DFT results

tetragonal HfZr$_2$Ga$_9$ (space group P4/mmm, #123) by r2SCAN -> mean imaginary part of the interband dielectric function from 800 to 2500 nm 37
orthorhombic ErRhSi (space group Pnma, #62) by r2SCAN -> mean imaginary part of the interband dielectric function from 800 to 2500 nm 28